[GGA-PBEsol] CsRbCaMgSb2 (space group Pmm2), 1 + 1 superlattice (remark: doubtful): mean electronic relative permittivity = 7.134, long-wavelength refractive index (mean over directions) = 2.671
[HLE17] TiCu2Al (space group P4/mmm): calculated band gap = 0.00 eV
[PET-OMat-S (machine-learned potential)] LaAlY2Ag4 (space group P4/mmm), 1 + 1 superlattice: shear modulus (Hill average) = 10.88 GPa, Young's modulus (Hill average) = 30.75 GPa, Poisson's ratio (Hill average) = 0.413, longitudinal speed of sound in a polycrystal = 3.249 km/s, transverse speed of sound in a polycrystal = 1.250 km/s, elastic Debye temperature = 148.2 K
[GGA-PBEsol] InCu (space group P63/mmc): density of states within about 0.4 eV of the Fermi level = 0.430 states/eV per atom
[RPA@r2SCAN] Rh3Pt (space group I4/mmm): formation energy = -0.03 eV per atom
[HSE06+D3] YLuTa2S8 (space group P2/m), 1 + 1 superlattice: mean distance from Y to its 6 nearest neighbours = 2.677 Å, mean distance from Lu to its 6 nearest neighbours = 2.653 Å
[r²SCAN] Ag2AlGaO4 (space group P-6m2), 2 + 2 superlattice: formation energy = -1.83 eV per atom
[GGA-PBEsol] Zr4Co4NiPd (space group Pmmn), 2 + 2 superlattice: volume = 15.1 Å³ per atom
[GGA-PBEsol] beta1-Ni3Si: volume = 10.4 Å³ per atom
[r²SCAN] ordered Mo1.5W1.5Ge (space group R32), 1 + 1 superlattice: density of states within about 0.4 eV of the Fermi level = 0.457 states/eV per atom
[MACE-MPA-0 (machine-learned potential)] Pd6CuAuIn2 (space group P-1), 2 + 2 superlattice: formation energy = -0.35 eV per atom
[SevenNet-0 (machine-learned potential)] Cr2HfZrTa2C6 (space group Pmn21), 2 + 2 superlattice (remark: not the ground state): volume = 11.1 Å³ per atom
[HISS] MoRuSi (space group Pnma): calculated band gap = 0.00 eV
[HSE] Rh2BiSbS2 (space group P21), 2 + 2 superlattice: formation energy = -0.69 eV per atom
[GGA-PBEsol] B2 RhIn: density of states within about 0.4 eV of the Fermi level = 0.509 states/eV per atom
[MS-PBEl] Mn2CoGa (space group F-43m) (remark: doubtful: the run may have ended in a false, metastable or unconverged electronic or spin state): reflectance at 589 nm = 51.23 %, refractive index at 589 nm = 3.310, extinction coefficient at 589 nm = 2.927, refractive index at 193 nm = 1.633, extinction coefficient at 193 nm = 1.807
[MACE-MPA-0 (machine-learned potential)] Mg2Zn2Cd2S4TeSe (space group Cm), 1 + 1 superlattice: elastic Debye temperature = 235.4 K
[GGA-PBEsol] Ba2ScBiN6 (space group P4/mmm), 1 + 1 superlattice: calculated band gap = 0.00 eV
[DFT-LDA] WCo5 (space group Cmmm): density of states within about 0.4 eV of the Fermi level = 1.442 states/eV per atom, spin polarisation near the Fermi level = -8.25 %, largest spin moment on one atom = 0.602 μB
[r²SCAN] ZrNiAuAl (space group P-3m1): lattice constant a = 4.260 Å, lattice constant c = 8.396 Å, density = 9.411 g/cm³, mean distance to the nearest neighbour = 2.559 Å, mean distance from Zr to its nearest neighbour = 2.536 Å
[PBEsol+DMFT] Pt2Co3Cu3 (space group R-3m), 1 + 1 superlattice: largest lasting moment of a d shell in the paramagnet = 1.348 μB, largest instantaneous moment of a d shell = 1.778 μB, mass enhancement of the quasiparticles = 3.566
[GGA-PBEsol] BaPtGaSnGe (space group Amm2), 2 + 2 superlattice: formation energy = -0.71 eV per atom
[PET-OMat-S (machine-learned potential)] MoAu3 (space group I4/mmm): formation energy = 0.32 eV per atom
[BEEF-vdW] 3R-NbS2: formation energy = -1.09 eV per atom [measured: NbS2 (phase not stated): formation enthalpy -356 kJ/mol (298.15 K)]
[MACE-MPA-0 (machine-learned potential)] RhCo4 (space group I4/m): formation energy = 0.04 eV per atom
[r²SCAN] PdAg2Se (space group Cmcm): volume = 18.6 Å³ per atom
[rSCAN] Sn2Bi2Te3Se3 (space group P-1), 2 + 2 superlattice: calculated band gap = 0.00 eV
[GGA-PBEsol] CaMgSn2O6 (space group C2/m), 2 + 2 superlattice: static dielectric constant = 28.5
[GGA-PBEsol] Nb2Mo2C3 (space group R3m), 4 + 4 superlattice: volume = 11.7 Å³ per atom
[r2SCAN+D3(BJ)] Zr2Sn2S4Se3Te (space group P3m1), 2 + 2 superlattice: volume = 25.0 Å³ per atom
[TPSS] ZrNbCN (space group Pmma): density of states within about 0.4 eV of the Fermi level = 0.310 states/eV per atom
[HSE] Ir2Sn2SeS (space group P-1), 4 + 4 superlattice: hole mass (harmonic mean over directions) = 0.337 m_e